Simulation summary

revTPSS run on VW3S7Se (P3m1) finished: electronic DOS in a window of about ±0.4 eV centered on the Fermi energy = 0.144 states/eV per atom, DOS spin polarization near EF = -28.66 %, maximum local spin moment = 0.794 μB
rev-vdW-DF2 run on Sn2Mo2SSe7 (P3m1), (11-20) in-plane biaxial strain of -0.8% finished: electronic DOS in a window of about ±0.4 eV centered on the Fermi energy = 0.390 states/eV per atom, strain energy per atom = 0.900 meV/atom, ⟨σ∥⟩ (tension positive) = -0.670 GPa
DFT-LDA run on VSn4S9Se (P3m1), +2.4% biaxial strain in the (0001) plane finished: electronic DOS in a window of about ±0.4 eV centered on the Fermi energy = 0.231 states/eV per atom, DOS spin polarization near EF = 69.53 %, maximum local spin moment = 1.212 μB
r²SCAN run on niobium vanadium nitride (NbVN2) (Pmm2) finished: electronic DOS in a window of about ±0.4 eV centered on the Fermi energy = 0.145 states/eV per atom
DFT-LDA run on Nb3CN2 (C2/m), (001) in-plane biaxial strain of -2.25% finished: electronic DOS in a window of about ±0.4 eV centered on the Fermi energy = 0.413 states/eV per atom
DFT-LDA run on Bi3Fe2AlO9 (Cmmm) finished: electronic DOS in a window of about ±0.4 eV centered on the Fermi energy = 0.341 states/eV per atom, DOS spin polarization near EF = -51.47 %, maximum local spin moment = 2.900 μB
DFT-LDA run on GeCO4 (P4/nbm) (remark: doubtful) finished: electronic DOS in a window of about ±0.4 eV centered on the Fermi energy = 0.464 states/eV per atom
r2SCAN+rVV10 run on Pd2NCl (P42) finished: electronic DOS in a window of about ±0.4 eV centered on the Fermi energy = 0.514 states/eV per atom
r2SCAN+D3(BJ)-ATM run on hafnium tin selenide (Hf3SnSe8) (P-3m1), (0001) in-plane biaxial strain of +1.6% finished: electronic DOS in a window of about ±0.4 eV centered on the Fermi energy = 0.137 states/eV per atom, strain energy per atom = 5.136 meV/atom, ⟨σ∥⟩ (tension positive) = 1.986 GPa
GGA-PBE run on Sn4S4SeTe3 (R3m) finished: electronic DOS in a window of about ±0.4 eV centered on the Fermi energy = 0.258 states/eV per atom
GGA-PBE run on aluminum hafnium zirconium carbide (Al4HfZrC5) (R3m), (0001) in-plane biaxial strain of +1.6% finished: electronic DOS in a window of about ±0.4 eV centered on the Fermi energy = 0.155 states/eV per atom, strain energy per atom = 8.583 meV/atom, ⟨σ∥⟩ (tension positive) = 6.932 GPa
GGA-PBE run on Tl6Sb5Bi (P-4m2), -3% uniaxial strain along [100] finished: electronic DOS in a window of about ±0.4 eV centered on the Fermi energy = 0.226 states/eV per atom, strain energy per atom = 3.137 meV/atom, uniaxial stress (tension positive) = -0.853 GPa
DFT-LDA run on tantalum tungsten molybdenum sulfide (Ta2WMoS8) (Pmm2) finished: electronic DOS in a window of about ±0.4 eV centered on the Fermi energy = 0.333 states/eV per atom
DFT-LDA run on intermetallic CaMgCo2Al8 (Cmmm), under biaxial strain of +2% in the (001) plane, other dimensions fixed finished: electronic DOS in a window of about ±0.4 eV centered on the Fermi energy = 0.286 states/eV per atom, strain energy per atom = 7.725 meV/atom, ⟨σ∥⟩ (tension positive) = 3.486 GPa
r2SCAN+rVV10 run on Si7C6Ge (R3m), at 1.5 GPa finished: electronic DOS in a window of about ±0.4 eV centered on the Fermi energy = 0.112 states/eV per atom
GGA-PBEsol run on Nb5N6 (P63/mcm) (remark: doubtful: the average over energy may be far from the value at the Fermi level itself, and can even change the other way) finished: electronic DOS in a window of about ±0.4 eV centered on the Fermi energy = 0.292 states/eV per atom
r²SCAN run on vanadium carbide (V3C2) (Pnma) finished: electronic DOS in a window of about ±0.4 eV centered on the Fermi energy = 0.564 states/eV per atom
DFT-LDA run on NbTi3O8 (Pmm2), +4.5% biaxial strain in the (100) plane finished: electronic DOS in a window of about ±0.4 eV centered on the Fermi energy = 0.520 states/eV per atom
GGA-PBEsol run on intermetallic Ti2Mo9Cu (C2/m), +1.12% shear, axes [100] and [001] finished: electronic DOS in a window of about ±0.4 eV centered on the Fermi energy = 0.736 states/eV per atom, strain energy per atom = 0.538 meV/atom
GGA-PBEsol run on calcium manganese nitride (Ca2Mn2N) (P4/mmm), under biaxial strain of +1% in the (001) plane, other dimensions fixed finished: electronic DOS in a window of about ±0.4 eV centered on the Fermi energy = 0.857 states/eV per atom
AM05 run on Fe3Ni6GeSi2 (P-3m1) finished: electronic DOS in a window of about ±0.4 eV centered on the Fermi energy = 1.017 states/eV per atom, DOS spin polarization near EF = -53.28 %, maximum local spin moment = 2.651 μB
r2SCAN+rVV10 run on WMoP2I2 (Pmc21), +2% [001] uniaxial strain finished: electronic DOS in a window of about ±0.4 eV centered on the Fermi energy = 0.556 states/eV per atom
r2SCAN+rVV10 run on AlPN2 (Amm2) (remark: doubtful) finished: electronic DOS in a window of about ±0.4 eV centered on the Fermi energy = 0.184 states/eV per atom
vdW-DF-cx run on cobalt nickel silicide (Co2NiSi6) (C2/c) finished: electronic DOS in a window of about ±0.4 eV centered on the Fermi energy = 0.234 states/eV per atom
DFT-LDA run on intermetallic NiCo2PtAl2 (P-4m2) finished: electronic DOS in a window of about ±0.4 eV centered on the Fermi energy = 1.190 states/eV per atom, DOS spin polarization near EF = -61.52 %, maximum local spin moment = 1.703 μB
GGA-PBE run on Fe4AsP (P21/m), in the ferromagnetic phase finished: electronic DOS in a window of about ±0.4 eV centered on the Fermi energy = 1.016 states/eV per atom, DOS spin polarization near EF = -50.05 %, maximum local spin moment = 2.373 μB
GGA-PBE run on sodium palladium nickel germanide (Na2Pd3Ni3Ge4) (P6/mmm), +0.5% [0001] uniaxial strain finished: electronic DOS in a window of about ±0.4 eV centered on the Fermi energy = 0.394 states/eV per atom, strain energy per atom = 0.250 meV/atom, uniaxial stress (tension positive) = 0.756 GPa
GFN1-xTB (tight binding) run on SbB5P6 (Amm2) finished: electronic DOS in a window of about ±0.4 eV centered on the Fermi energy = 0.231 states/eV per atom
GGA-PBEsol run on titanium aluminum sulfide (Ti2AlS4) (Fd-3m), under an applied pressure of 9 GPa finished: electronic DOS in a window of about ±0.4 eV centered on the Fermi energy = 0.627 states/eV per atom
GFN1-xTB (tight binding) run on Si2CGe (P3m1), under biaxial strain of +1% in the (0001) plane, other dimensions fixed finished: electronic DOS in a window of about ±0.4 eV centered on the Fermi energy = 0.095 states/eV per atom, strain energy per atom = 2.290 meV/atom, ⟨σ∥⟩ (tension positive) = 2.236 GPa
r²SCAN run on titanium tantalum niobium oxide (TiTa2NbO8) (Imm2) finished: electronic DOS in a window of about ±0.4 eV centered on the Fermi energy = 0.374 states/eV per atom, DOS spin polarization near EF = 35.27 %, maximum local spin moment = 0.538 μB
LDA+U run on indium copper oxide (InCu3O2) (Cmme) finished: electronic DOS in a window of about ±0.4 eV centered on the Fermi energy = 0.185 states/eV per atom